* rhombohedral AlTi3O6 in R3: BLYP (remark: doubtful: it includes the strain energy of another functional's geometry) mixing energy relative to Al2O3 and Ti2O3 in the R-3c structure 67.09 meV/atom